DFT results

[rSCAN] trigonal Al3Ga2PdMg3 (space group P31m, #157): density of states within about 0.4 eV of the Fermi level = 0.338 states/eV per atom